Simulation summary

With HSE06 on r2SCAN geometries, we obtain for an In atom (neighbours O at 2.11, 2.17, 2.20, 2.22, 2.22 and 2.22 Å; nearest metal Ga at 3.02 Å; 5.08 Å from the defect) at an O vacancy (charge +1; the missing O was bonded to 1 In and 2 Ga; nearest metals Ga at 1.8 Å, Ga at 1.9 Å, In at 2.3 Å, In at 3.5 Å and Ga at 3.6 Å) in amorphous indium gallium oxide with an atomic In:Ga ratio of 1:1 (remark: not checked against measurements; a learned potential made the glass; this method's Ga and In couplings were 30 to 70% too small in two measured radicals; the isotropic part lacks core polarization; this form is never the stable one in HSE06) an isotropic hyperfine constant A_iso of ¹¹⁵In of 45.4 MHz, a principal ¹¹⁵In hyperfine coupling constant of least magnitude of 43.5 MHz, a ¹¹⁵In hyperfine interaction along the principal axis of second-strongest coupling of 43.5 MHz and a ¹¹⁵In hyperfine interaction along the principal axis of strongest coupling of 49.3 MHz.

Calculations on an In atom (neighbours O at 2.08, 2.13, 2.19, 2.22, 2.27 and 2.40 Å; nearest metal Ga at 3.08 Å; 4.6 Å from the defect) at an O vacancy holding two H (charge +1; as two H on metals; the missing O was bonded to 1 In and 3 Zn; nearest metals Zn at 2.0 Å, Zn at 2.1 Å, In at 2.2 Å, Zn at 2.8 Å and Zn at 3.3 Å) in In-Ga-Zn oxide (amorphous, 3:1:1 metal atomic ratio) with HSE06 on r2SCAN geometries (remark: a learned potential made the glass; the structure isn't a minimum in HSE06; this method's Ga and In couplings were 30 to 70% too small in two measured radicals; the isotropic part lacks core polarization; this form is never the stable one in HSE06) yield an isotropic hyperfine constant A_iso of ¹¹⁵In of -42.4 MHz, a principal ¹¹⁵In hyperfine coupling constant of least magnitude of -38.7 MHz, a ¹¹⁵In hyperfine interaction along the principal axis of second-strongest coupling of -43.8 MHz and a ¹¹⁵In hyperfine interaction along the principal axis of strongest coupling of -44.5 MHz.

Calculations on an In atom (neighbours O at 2.06, 2.08, 2.11 and 2.22 Å; H at 2.09 Å; nearest metal Zn at 3.06 Å; 2.09 Å from the defect) at interstitial H (charge 0; as H on metal; nearest metals Zn at 1.8 Å, Zn at 1.8 Å, In at 2.1 Å, Zn at 2.9 Å and In at 3.5 Å) in In-Ga-Zn oxide (amorphous, 5:1:6 metal atomic ratio) with LAK on r2SCAN geometries (remark: a learned potential made the glass; the structure isn't a minimum in HSE06; the isotropic part lacks core polarization; this form is never the stable one in HSE06) yield an isotropic hyperfine constant A_iso of ¹¹⁵In of -103 MHz, a principal ¹¹⁵In hyperfine coupling constant of least magnitude of -88.0 MHz, a ¹¹⁵In hyperfine interaction along the principal axis of second-strongest coupling of -109 MHz and a ¹¹⁵In hyperfine interaction along the principal axis of strongest coupling of -112 MHz.

Calculations on an In atom (neighbours O at 2.06, 2.13, 2.14, 2.19 and 2.20 Å; nearest metal Zn at 2.92 Å; 3.22 Å from the defect) at an O vacancy (charge +1; the missing O was bonded to 1 In and 3 Zn; nearest metals Zn at 1.7 Å, In at 1.8 Å, Zn at 2.2 Å, Zn at 2.7 Å and In at 3.2 Å) in amorphous indium zinc oxide with an atomic In:Zn ratio of 1:2 with HSE06 on r2SCAN geometries (remark: not checked against measurements; a learned potential made the glass; it may ionize in a larger cell; this method's Ga and In couplings were 30 to 70% too small in two measured radicals; the isotropic part lacks core polarization; this form is never the stable one in HSE06) yield an isotropic hyperfine constant A_iso of ¹¹⁵In of 176 MHz, a principal ¹¹⁵In hyperfine coupling constant of least magnitude of 172 MHz, a ¹¹⁵In hyperfine interaction along the principal axis of second-strongest coupling of 173 MHz and a ¹¹⁵In hyperfine interaction along the principal axis of strongest coupling of 184 MHz.

With DFT (r2SCAN), we obtain for an In atom (neighbours O at 1.98, 2.08, 2.10 and 2.10 Å; nearest metal Ga at 3.16 Å; 2.65 Å from the defect) at an O vacancy (charge +1; the missing O was bonded to 2 In and 2 Ga; nearest metals In at 2.0 Å, Ga at 2.1 Å, Ga at 2.3 Å, In at 2.6 Å and Zn at 2.9 Å) in amorphous InGaZnO4 (remark: not checked against measurements; a learned potential made the glass; it may ionize in a larger cell; this method's Ga and In couplings were 30 to 70% too small in two measured radicals; the isotropic part lacks core polarization; this form is never the stable one in HSE06) an isotropic hyperfine constant A_iso of ¹¹⁵In of 195 MHz, a principal ¹¹⁵In hyperfine coupling constant of least magnitude of 190 MHz, a ¹¹⁵In hyperfine interaction along the principal axis of second-strongest coupling of 191 MHz and a ¹¹⁵In hyperfine interaction along the principal axis of strongest coupling of 204 MHz.

Calculations on an In atom (neighbours O at 2.05, 2.21, 2.23, 2.23, 2.33 and 2.52 Å; nearest metal In at 3.11 Å; 6.82 Å from the defect) at an O vacancy holding one H (charge 0; as H on metal; the missing O was bonded to 3 In and 1 Zn; nearest metals Zn at 2.1 Å, In at 2.1 Å, In at 2.2 Å, In at 2.4 Å and In at 3.4 Å) in amorphous In-Zn oxide (In:Zn = 5:1) with DFT (r2SCAN) (remark: not checked against measurements; a learned potential made the glass; it may ionize in a larger cell; this method's Ga and In couplings were 30 to 70% too small in two measured radicals; the isotropic part lacks core polarization; this form is never the stable one in HSE06) yield an isotropic hyperfine constant A_iso of ¹¹⁵In of 70.5 MHz, a principal ¹¹⁵In hyperfine coupling constant of least magnitude of 68.2 MHz, a ¹¹⁵In hyperfine interaction along the principal axis of second-strongest coupling of 69.0 MHz and a ¹¹⁵In hyperfine interaction along the principal axis of strongest coupling of 74.2 MHz.

With DFT (r2SCAN), we obtain for an In atom (neighbours O at 2.14, 2.17, 2.19, 2.19, 2.20 and 2.32 Å; nearest metal Zn at 3.10 Å; 4.38 Å from the defect) at interstitial H (charge 0; as H on metal; nearest metals Zn at 1.7 Å, Zn at 1.9 Å, Zn at 2.5 Å, Zn at 3.1 Å and Zn at 3.1 Å) in amorphous indium zinc oxide with an atomic In:Zn ratio of 1:1 (remark: a learned potential made the glass; the structure isn't a minimum in HSE06; this method's Ga and In couplings were 30 to 70% too small in two measured radicals; the isotropic part lacks core polarization; this form is never the stable one in HSE06) an isotropic hyperfine constant A_iso of ¹¹⁵In of -23.4 MHz, a principal ¹¹⁵In hyperfine coupling constant of least magnitude of -21.4 MHz, a ¹¹⁵In hyperfine interaction along the principal axis of second-strongest coupling of -24.1 MHz and a ¹¹⁵In hyperfine interaction along the principal axis of strongest coupling of -24.7 MHz.

With DFT (r2SCAN), we obtain for an In atom (neighbours O at 2.07, 2.11, 2.21, 2.23 and 2.28 Å; nearest metal Ga at 2.98 Å; 3.61 Å from the defect) at an O vacancy holding one H (charge 0; as H on metal; the missing O was bonded to 1 In and 2 Ga; nearest metals Ga at 1.9 Å, In at 2.6 Å, Ga at 2.7 Å, In at 3.0 Å and In at 3.6 Å) in In-Ga-Zn oxide (amorphous, 1:2:1 metal atomic ratio) (remark: not checked against measurements; a learned potential made the glass; this method's Ga and In couplings were 30 to 70% too small in two measured radicals; the isotropic part lacks core polarization; this form is never the stable one in HSE06) an isotropic hyperfine constant A_iso of ¹¹⁵In of 44.9 MHz, a principal ¹¹⁵In hyperfine coupling constant of least magnitude of 42.6 MHz, a ¹¹⁵In hyperfine interaction along the principal axis of second-strongest coupling of 43.8 MHz and a ¹¹⁵In hyperfine interaction along the principal axis of strongest coupling of 48.2 MHz.

Calculations on an In atom (neighbours O at 2.02, 2.10, 2.16, 2.18 and 2.20 Å; nearest metal Ga at 3.04 Å; 3.14 Å from the defect) at interstitial H (charge 0; as H on metal; nearest metals Zn at 1.8 Å, Ga at 2.6 Å, Zn at 2.8 Å, In at 2.8 Å and In at 3.1 Å) in In-Ga-Zn oxide (amorphous, 4:2:3 metal atomic ratio) with HSE06 on r2SCAN geometries (remark: a learned potential made the glass; the structure isn't a minimum in HSE06; this method's Ga and In couplings were 30 to 70% too small in two measured radicals; the isotropic part lacks core polarization; this form is never the stable one in HSE06) yield an isotropic hyperfine constant A_iso of ¹¹⁵In of -27.4 MHz, a principal ¹¹⁵In hyperfine coupling constant of least magnitude of -26.8 MHz, a ¹¹⁵In hyperfine interaction along the principal axis of second-strongest coupling of -27.0 MHz and a ¹¹⁵In hyperfine interaction along the principal axis of strongest coupling of -28.3 MHz.

Calculations on an In atom (neighbours O at 2.06, 2.07, 2.12 and 2.22 Å; nearest metal Ga at 2.98 Å; 1.81 Å from the defect) with the most spin in its sphere at an O vacancy (charge +1; the missing O was bonded to 4 In; nearest metals In at 1.8 Å, In at 2.1 Å, In at 2.2 Å, In at 2.6 Å and In at 3.6 Å) in In-Ga-Zn oxide (amorphous, 4:1:1 metal atomic ratio) with HSE06 on r2SCAN geometries (remark: not checked against measurements; a learned potential made the glass; this method's Ga and In couplings were 30 to 70% too small in two measured radicals; the isotropic part lacks core polarization; this form is never the stable one in HSE06) yield an isotropic hyperfine constant A_iso of ¹¹⁵In of 2033 MHz, a principal ¹¹⁵In hyperfine coupling constant of least magnitude of 1965 MHz, a ¹¹⁵In hyperfine interaction along the principal axis of second-strongest coupling of 1967 MHz and a ¹¹⁵In hyperfine interaction along the principal axis of strongest coupling of 2166 MHz.

Calculations on an In atom (neighbours O at 2.12, 2.15, 2.16, 2.18 and 2.25 Å; H at 2.12 Å; nearest metal In at 3.19 Å; 2.12 Å from the defect) at interstitial H (charge 0; as H on metal; nearest metals Zn at 1.7 Å, In at 2.1 Å, Zn at 3.0 Å, Zn at 3.3 Å and In at 3.4 Å) in amorphous indium zinc oxide with an atomic In:Zn ratio of 2:1 with HSE06 on r2SCAN geometries (remark: a learned potential made the glass; the structure isn't a minimum in HSE06; this method's Ga and In couplings were 30 to 70% too small in two measured radicals; the isotropic part lacks core polarization; this form is never the stable one in HSE06) yield an isotropic hyperfine constant A_iso of ¹¹⁵In of -284 MHz, a principal ¹¹⁵In hyperfine coupling constant of least magnitude of -255 MHz, a ¹¹⁵In hyperfine interaction along the principal axis of second-strongest coupling of -297 MHz and a ¹¹⁵In hyperfine interaction along the principal axis of strongest coupling of -301 MHz.

Calculations on an In atom (neighbours O at 2.07, 2.13, 2.26 and 2.29 Å; nearest metal Zn at 2.93 Å; 1.61 Å from the defect) with the most spin in its sphere at an O vacancy (charge +1; the missing O was bonded to 3 In and 1 Ga; nearest metals In at 1.6 Å, Ga at 2.0 Å, In at 2.5 Å, In at 2.7 Å and Zn at 3.3 Å) in amorphous In-Ga-Zn oxide (In:Ga:Zn = 3:2:1) with LAK on r2SCAN geometries (remark: not checked against measurements; a learned potential made the glass; it may ionize in a larger cell; the isotropic part lacks core polarization; this form is never the stable one in HSE06) yield an isotropic hyperfine constant A_iso of ¹¹⁵In of 3031 MHz, a principal ¹¹⁵In hyperfine coupling constant of least magnitude of 3000 MHz, a ¹¹⁵In hyperfine interaction along the principal axis of second-strongest coupling of 3003 MHz and a ¹¹⁵In hyperfine interaction along the principal axis of strongest coupling of 3090 MHz.

With LAK on r2SCAN geometries, we obtain for an In atom (neighbours O at 2.04, 2.12, 2.13, 2.20 and 2.31 Å; nearest metal Zn at 3.18 Å; 4.33 Å from the defect) at interstitial H (charge 0; as H on metal; nearest metals Zn at 1.7 Å, Zn at 2.0 Å, In at 3.1 Å, Ga at 3.1 Å and Zn at 3.3 Å) in In-Ga-Zn oxide (amorphous, 2:1:2 metal atomic ratio) (remark: a learned potential made the glass; the structure isn't a minimum in HSE06; the isotropic part lacks core polarization; this form is never the stable one in HSE06) an isotropic hyperfine constant A_iso of ¹¹⁵In of -59.3 MHz, a principal ¹¹⁵In hyperfine coupling constant of least magnitude of -56.1 MHz, a ¹¹⁵In hyperfine interaction along the principal axis of second-strongest coupling of -60.4 MHz and a ¹¹⁵In hyperfine interaction along the principal axis of strongest coupling of -61.6 MHz.

With DFT (r2SCAN), we obtain for an In atom (neighbours O at 2.00, 2.07, 2.12, 2.16 and 2.39 Å; nearest metal In at 3.19 Å; 2.89 Å from the defect) at interstitial H (charge 0; as H on metal; nearest metals Ga at 1.9 Å, Zn at 2.6 Å, Ga at 2.7 Å, Ga at 2.8 Å and In at 2.9 Å) in In-Ga-Zn oxide (amorphous, 2:1:1 metal atomic ratio) (remark: a learned potential made the glass; this method's Ga and In couplings were 30 to 70% too small in two measured radicals; the isotropic part lacks core polarization; this form is never the stable one in HSE06) an isotropic hyperfine constant A_iso of ¹¹⁵In of -30.1 MHz, a principal ¹¹⁵In hyperfine coupling constant of least magnitude of -29.6 MHz, a ¹¹⁵In hyperfine interaction along the principal axis of second-strongest coupling of -30.2 MHz and a ¹¹⁵In hyperfine interaction along the principal axis of strongest coupling of -30.7 MHz.

With HSE06 on r2SCAN geometries, we obtain for an In atom (neighbours O at 2.04, 2.16, 2.18, 2.21, 2.21 and 2.30 Å; nearest metal Ga at 2.98 Å; 4.09 Å from the defect) at interstitial H (charge 0; as H on metal; nearest metals Zn at 1.6 Å, Ga at 2.5 Å, Zn at 2.8 Å, Ga at 3.0 Å and In at 3.2 Å) in In-Ga-Zn oxide (amorphous, 1:3:2 metal atomic ratio) (remark: a learned potential made the glass; the structure isn't a minimum in HSE06; this method's Ga and In couplings were 30 to 70% too small in two measured radicals; the isotropic part lacks core polarization; this form is never the stable one in HSE06) an isotropic hyperfine constant A_iso of ¹¹⁵In of -24.5 MHz, a principal ¹¹⁵In hyperfine coupling constant of least magnitude of -21.0 MHz, a ¹¹⁵In hyperfine interaction along the principal axis of second-strongest coupling of -26.1 MHz and a ¹¹⁵In hyperfine interaction along the principal axis of strongest coupling of -26.4 MHz.

Calculations on an In atom (neighbours O at 2.14, 2.17, 2.17, 2.23, 2.30 and 2.35 Å; nearest metal Zn at 3.06 Å; 4.6 Å from the defect) at an O vacancy (charge +1; the missing O was bonded to 1 In and 3 Zn; nearest metals Zn at 1.9 Å, Zn at 1.9 Å, Zn at 2.5 Å, In at 2.6 Å and In at 3.3 Å) in amorphous indium zinc oxide with an atomic In:Zn ratio of 1:3 with LAK on r2SCAN geometries (remark: not checked against measurements; a learned potential made the glass; it may ionize in a larger cell; the isotropic part lacks core polarization; this form is never the stable one in HSE06) yield an isotropic hyperfine constant A_iso of ¹¹⁵In of 59.3 MHz, a principal ¹¹⁵In hyperfine coupling constant of least magnitude of 58.5 MHz, a ¹¹⁵In hyperfine interaction along the principal axis of second-strongest coupling of 58.8 MHz and a ¹¹⁵In hyperfine interaction along the principal axis of strongest coupling of 60.6 MHz.

Calculations on the metal with the most spin at an O vacancy (charge +1) in In-Ga-Zn oxide (amorphous, 2:1:3 metal atomic ratio) with DFT (r2SCAN) (remark: not checked against measurements; a learned potential made the glass; this method's Ga and In couplings were 30 to 70% too small in two measured radicals; the isotropic part lacks core polarization; such forms are almost never the stable ones; some sites may ionize in a larger cell; some sites aren't minima in HSE06) yield an isotropic ¹¹⁵In hyperfine coupling (mean over 10 sites where that is In) of 3309 MHz, an A_iso(¹¹⁵In) (min. of 10 sites where that metal is In) of 2050 MHz, an isotropic part of the ¹¹⁵In hyperfine tensor (highest across 10 sites where the atom concerned is In) of 4747 MHz and a scatter (1σ) of the isotropic ¹¹⁵In hyperfine coupling (over 10 sites where that is In) of 865 MHz.

Calculations on an In atom (neighbours O at 2.02, 2.05, 2.12 and 2.18 Å; nearest metal Ga at 3.11 Å; 2.12 Å from the defect) at an O vacancy (charge +1; the missing O was bonded to 3 In and 1 Ga; nearest metals In at 2.1 Å, In at 2.1 Å, Ga at 2.4 Å, In at 2.6 Å and In at 3.6 Å) in amorphous indium gallium oxide with an atomic In:Ga ratio of 3:1 with DFT (r2SCAN) (remark: not checked against measurements; a learned potential made the glass; it may ionize in a larger cell; this method's Ga and In couplings were 30 to 70% too small in two measured radicals; the isotropic part lacks core polarization; this form is never the stable one in HSE06) yield an isotropic hyperfine constant A_iso of ¹¹⁵In of 807 MHz, a principal ¹¹⁵In hyperfine coupling constant of least magnitude of 771 MHz, a ¹¹⁵In hyperfine interaction along the principal axis of second-strongest coupling of 776 MHz and a ¹¹⁵In hyperfine interaction along the principal axis of strongest coupling of 873 MHz.

With LAK on r2SCAN geometries, we obtain for an In atom (neighbours O at 2.07, 2.14, 2.18, 2.22, 2.31 and 2.32 Å; nearest metal Zn at 2.99 Å; 4.77 Å from the defect) at an O vacancy holding one H (charge 0; as H on metal; the missing O was bonded to 2 In and 2 Zn; nearest metals In at 1.9 Å, Zn at 2.0 Å, Zn at 2.2 Å, In at 2.7 Å and Zn at 3.5 Å) in In-Ga-Zn oxide (amorphous, 1:1:2 metal atomic ratio) (remark: not checked against measurements; a learned potential made the glass; the isotropic part lacks core polarization; this form is never the stable one in HSE06) an isotropic hyperfine constant A_iso of ¹¹⁵In of 47.1 MHz, a principal ¹¹⁵In hyperfine coupling constant of least magnitude of 46.4 MHz, a ¹¹⁵In hyperfine interaction along the principal axis of second-strongest coupling of 46.9 MHz and a ¹¹⁵In hyperfine interaction along the principal axis of strongest coupling of 47.9 MHz.

With DFT (r2SCAN), we obtain for an In atom (neighbours O at 2.07, 2.07, 2.09 and 2.17 Å; nearest metal Zn at 3.00 Å; 1.93 Å from the defect) at an O vacancy (charge +1; the missing O was bonded to 4 In; nearest metals In at 1.9 Å, In at 2.1 Å, In at 2.1 Å, In at 2.5 Å and Zn at 3.2 Å) in In-Ga-Zn oxide (amorphous, 5:1:3 metal atomic ratio) (remark: not checked against measurements; a learned potential made the glass; the structure isn't a minimum in HSE06; it may ionize in a larger cell; this method's Ga and In couplings were 30 to 70% too small in two measured radicals; the isotropic part lacks core polarization; this form is never the stable one in HSE06) an isotropic hyperfine constant A_iso of ¹¹⁵In of 796 MHz, a principal ¹¹⁵In hyperfine coupling constant of least magnitude of 766 MHz, a ¹¹⁵In hyperfine interaction along the principal axis of second-strongest coupling of 768 MHz and a ¹¹⁵In hyperfine interaction along the principal axis of strongest coupling of 855 MHz.